Calculated properties

compound	space group	system	functional	remark	result
monoclinic HfO<sub>2</sub>	-	pair made of a H interstitial defect and an O interstitial (H<sub>i</sub>–O<sub>i</sub>)	DFT-HSE06	-	net spin magnetic moment m<sub>s</sub> at defect charge +3 0 μB; net spin magnetic moment m<sub>s</sub> at defect charge +1 0 μB; net spin magnetic moment m<sub>s</sub> at defect charge -1 0 μB; net spin magnetic moment m<sub>s</sub> at defect charge -3 0 μB
α-Al<sub>2</sub>O<sub>3</sub>	-	pair made of O-site Cl and Al-site Hf (ClO–HfAl)	DFT-HSE06	-	net spin magnetic moment m<sub>s</sub> at defect charge +2 0 μB; net spin magnetic moment m<sub>s</sub> at defect charge +1 1 μB
ZrSiO4	I41/amd	F on O's site next to F on O's site	DFT-HSE06	-	net spin magnetic moment m<sub>s</sub> at defect charge +2 0 μB
α-quartz SiO2	P3221	N on O's site next to a vacancy of O	DFT-HSE06	N_O–v_O(+2) is lower with its parts further apart; a lower state of N_O–v_O(+2) may be missing; N_O–v_O(+2) may not be converged	net spin magnetic moment m<sub>s</sub> at defect charge +2 1 μB